{"formula": "gaseous MoCl3(NCMe)2⁻", "case": "quintet, in loosely held pieces, anion of: bis(acetonitrile)trichloromolybdenum", "xc": "PBE0-D3(BJ)//ωB97X-D3(BJ)", "remark": "a ground state's spin is unsure", "electronic energy of the S = 1 state relative to the S = 2 state [eV]": 0.04}
{"formula": "hexagonal La₂O₃", "sg": "No. 164", "case": "complex of a strontium-for-lanthanum substitution and a silicon-for-lanthanum substitution, charge +1, spin 1/2, about C1 symmetry, nucleus: O with 4 La at 2.37 to 2.45 Å, 2.88 Å from the atom with the most spin", "xc": "DFT-HSE06", "remark": "a lower, rearranged state exists", "isotropic ¹⁷O HFCC [MHz]": -4.50, "anisotropic ¹⁷O hyperfine coupling constant b (A∥ = a + 2b) [MHz]": -5.85, "oxygen-17 quadrupole coupling constant (QCC) [MHz]": -0.81, "asymmetry parameter of the electric-field-gradient (EFG) tensor": 0.12, "local spin population from Voronoi analysis [electrons]": 0.032, "l = 0 projected spin population in the atom's PAW sphere [electrons]": 0.001}